Calculated properties

formula  symmetry  case  theory  remark  result
Cr2TeO6  P4_2/mnm  (0 0 1) surface plane, CrO2-terminated, with TeO2 beneath  r²SCAN+U  -  moment within spheres of topmost atoms (Cr) 2.29 μB
MgGa4O7  C2/c  Mg antisite on the Ga site, 8f site at (0.12, 0.44, 0.71)  HSE  -  transition level above valence band (+1/0) 0.90 eV; transition level below conduction band (+1/0) 3.60 eV; transition level above valence band (0/-1) 1.08 eV; transition level below conduction band (0/-1) 3.43 eV
lithiowodginite (LiTa3O8)  -  (2 2 -1) surface plane, O-terminated, with O, 2 O, O, O and LiTa3 beneath, from the bulk band edges  HSE  -  electron affinity 3.80 eV
B1 strontium sulphide  -  Y atom occupying a Sr lattice site, in the growth environment that most promotes this defect  r²SCAN+rVV10 with HSE06 band edges  further charges may be stable  formation energy with Fermi level at valence band top (charge +1) -2.80 eV; formation energy with Fermi level at valence band top (charge 0) 0.59 eV
AgCuHgSiS4  I-4  Ag antisite on the Hg site, in the growth environment that most promotes this defect  r²SCAN with HSE06 band edges  -  formation energy with Fermi level at valence band top (charge 0) 0.85 eV; formation energy with Fermi level at valence band top (charge -1) 0.95 eV
CsEuSiS4  P212121  neutral S vacancy, site 4a at 0.07 0.75 0.86, S-rich  r²SCAN+rVV10  -  defect formation energy 0.22 eV
Gd3YO6  R-3  neutral vacancy on the Y sublattice, lattice site 3a (0 0 0), μ_Y at the Y-rich limit  r²SCAN  -  unrelaxed formation energy 14.93 eV; change of net moment 1 μB
CsCl-type GdCd  -  (1 0 0) surface plane, Gd-terminated, with Cd beneath and, on the other side, Cd-terminated, with Gd beneath  r²SCAN  -  mean surface energy 1.13 J/m²; mean tensile surface stress averaged over directions 1.1 N/m